crystal & case & method & remark & infrared intensity per cell for polarization perpendicular to the surface [km/mol] \\
\hline
amorphous InGaZnO4 with 6.9 OH per nm² & band of the Ga-O stretch of OH bonded to Ga and Hf (one mode per cell) at the reacting site after the step O-H* + HfCl4 → O-HfCl3* + HCl, 1.2 nm² cell & r2SCAN+rVV10 & not checked against measurements; one small patch, and a learned potential made the glass; the product may have lower forms & 17 \\